When GeSi2N4 in P2_1/m (+1% (001) biaxial strain) is calculated with PBE, the average volume per atom is 11.4 Å^3/atom. We ran PBEsol on Na2RbBiI6 in Fm-3m and found that its computed smallest valence-to-conduction band gap at the same k-point is 2.467 eV. When Pb5S3Te2 in R-3m (-0.8% biaxial strain in the (0001) plane) is calculated with PBE, the conduction-band effective mass is 0.14 m0. We ran r²SCAN on TiVSi4 in P2/c (+1% uniaxial deformation along [100]) and found that its mean density of states in a window of roughly ±0.4 eV centred on EF is 0.362 states/eV per atom, its strain energy per atom is 0.961 meV atom⁻¹ and its uniaxial normal stress (compression negative) is 2.336 GPa.